Computed values

## rhombohedral ScCrS3 (space group R-3, No. 148), neutral Sc-on-Cr antisite defect (Sc(Cr)), 30-atom cell, chemical potentials of the pure elements
MACE-MPA-0 (machine-learned potential) results
defect formation energy: -2.88 eV

## tetragonal YTi2Rh2 (space group I4/mmm, No. 139), neutral Ti vacancy (V(Ti)), 25-atom cell, chemical potentials of the pure elements
PET-OMat-S (machine-learned potential) results
defect formation energy: 2.08 eV

## rhombohedral Ga6N5P (space group R3, No. 146), neutral P-on-Ga antisite defect (P(Ga)) (site 4 of 4), 24-atom cell, chemical potentials of the pure elements
DFT (LDA) results
remark: doubtful: it includes the strain energy of another functional's geometry
defect formation energy: 3.43 eV

## Ca2Zn4In3Ga (space group P-4m2), neutral Ca-on-In antisite (5-fold site), 30-atom cell, from the pure elements
DFT-r2SCAN results
remark: doubtful: a reported test of magnetic order or of stability may not show what is said of it
defect formation energy: 0.64 eV

## monoclinic Zr4N5 (space group C2/m, No. 12), neutral N vacancy (V(N)) (6-fold site), 27-atom supercell, N-rich conditions
DFT-PBEsol results
defect formation energy: 3.85 eV

## tetragonal PrBi2O4I (space group P4/mmm, No. 123), neutral Bi-on-I antisite defect (Bi(I)), 32-atom cell, chemical potentials of the pure elements
PET-OMat-S (machine-learned potential) results
defect formation energy: 3.08 eV

## hexagonal Au2InSn3 (space group P-6m2, No. 187), neutral In-on-Au antisite defect (In(Au)) (next to 1 Au, 1 In and 6 Sn), 36-atom cell, chemical potentials of the pure elements
DFT-HSE06 results
remark: doubtful: it includes the strain energy of another functional's geometry
defect formation energy: 0.46 eV

## monoclinic MgV2Cl6 (space group C2/m, No. 12), neutral vanadium vacancy (Vac(V)), 27-atom cell, chemical potentials of the pure elements
MS1 results
remark: not the ground state; doubtful: it includes the strain energy of another functional's geometry
defect formation energy: 2.16 eV

## Mg3Y3AuAgCu (space group P3), neutral Ag interstitial, 27-atom cell, from the pure elements
DFT-r2SCAN results
defect formation energy: 1.32 eV

## YCu2As2 (space group P-3m1), neutral As vacancy, 30-atom cell, from the pure elements
rev-vdW-DF2 results
remark: doubtful: it includes the strain energy of another functional's geometry
defect formation energy: 2.58 eV

## monoclinic Fe2CoPt5Ni2 (space group P2/m, No. 10), neutral Pt vacancy (V(Pt)) (next to 6 Fe, 2 Ni and 4 Pt), 40-atom cell, chemical potentials of the pure elements
DFT-PBEsol results
defect formation energy: 2.19 eV

## monoclinic germanium carbide (GeC) (space group P2/m, No. 10), neutral Ge vacancy (V(Ge)) (site 1 of 2), 32-atom supercell, Ge-rich conditions
HSE06+D3(BJ) results
remark: doubtful: it includes the strain energy of another functional's geometry
defect formation energy: 3.47 eV